Computed values

With r2SCAN-D4//ωB97X-D3(BJ), we obtain for the electron-induced dipolar dissociation of gaseous AsO2I into O⁻ and AsOI⁺ (remark: not checked against measurements) a minimum energy thermochemically required for the reaction at 0 K of 11.20 eV.